Q: What does r²SCAN+U shifted to the HSE06 gap give for orthorhombic FeOF (Pmn2₁, orthorhombic)?
A: The refractive index at 589 nm (along a) is 2.14, the refractive index at 589 nm (along b) is 1.94 and the refractive index at 589 nm (along c) is 2.11.

Q: What does r²SCAN+rVV10 shifted to the HSE06 gap give for orthorhombic ScOBr (Pmmn, orthorhombic)?
A: The refractive index at 589 nm (along a) is 2.07, the refractive index at 589 nm (along b) is 1.89 and the refractive index at 589 nm (along c) is 1.99.

Task: estimate the r²SCAN shifted to the HSE06 gap result for hexagonal Ca₂CuZn₂As₃ (P6₃/mmc, hexagonal).
Answer: refractive index at 589 nm (across c) 3.96 and refractive index at 589 nm (along c) 3.69

Task: estimate the r²SCAN+rVV10 shifted to the HSE06 gap result for monoclinic BaGeSe₃ (C2/m, monoclinic).
Answer: refractive index at 589 nm (at 20° from c) 2.58, refractive index at 589 nm (along b) 2.80 and refractive index at 589 nm (at 22° from a) 2.85

Task: estimate the r²SCAN shifted to the HSE06 gap result for monoclinic PbTi₃O₇ (P2₁/m, monoclinic).
Answer: refractive index at 589 nm (perpendicular to the ab plane) 2.39, refractive index at 589 nm (along b) 2.42 and refractive index at 589 nm (along a) 2.47

Task: estimate the r²SCAN+rVV10 shifted to the HSE06 gap result for monoclinic Cs₂Sc₂TiS₆ (C2/m, monoclinic).
Answer: refractive index at 589 nm (perpendicular to the ab plane) 2.45, refractive index at 589 nm (along a) 2.91 and refractive index at 589 nm (along b) 2.93

Q: What does r²SCAN+rVV10 shifted to the HSE06 gap give for monoclinic Ca₂PbBr₆ (C2/m, monoclinic)?
A: The refractive index at 589 nm (at 37° from a) is 1.94, the refractive index at 589 nm (along b) is 2.00 and the refractive index at 589 nm (at 43° from c) is 2.02.

Task: estimate the r²SCAN shifted to the HSE06 gap result for monoclinic Ba₃P₁₄ (P2₁/c, monoclinic).
Answer: refractive index at 589 nm (along b) 3.01, refractive index at 589 nm (at 14° from c) 3.02 and refractive index at 589 nm (at 46° from a) 3.13

Q: What does r²SCAN shifted to the HSE06 gap give for In2F3 (C2/m)?
A: The refractive index at 589 nm (at 44° from a) is 2.10, the refractive index at 589 nm (along b) is 2.32 and the refractive index at 589 nm (at 21° from c) is 2.33.

Task: estimate the r²SCAN shifted to the HSE06 gap result for rhombohedral ordered Mg₀.₈Hg₀.₂S (R3m, rhombohedral).
Answer: refractive index at 589 nm (across c) 2.29 and refractive index at 589 nm (along c) 2.20

When MnPO4 (Pnma) is measured, the refractive index is 1.85 (purpurite, single crystal, at 589 nm, least principal value) and the refractive index is 1.92 (purpurite, single crystal, at 589 nm, greatest principal value).
Task: estimate the r²SCAN+U shifted to the HSE06 gap result for MnPO4 (Pnma).
Answer: refractive index at 589 nm (along a) 1.99, refractive index at 589 nm (along b) 1.99 and refractive index at 589 nm (along c) 1.85

Task: estimate the r²SCAN shifted to the HSE06 gap result for triclinic Sm₃AuO₆ (P1̄, triclinic).
Answer: refractive index at 589 nm (at 39° from a) 2.00, refractive index at 589 nm (at 29° from c) 2.21 and refractive index at 589 nm (at 17° from b) 2.30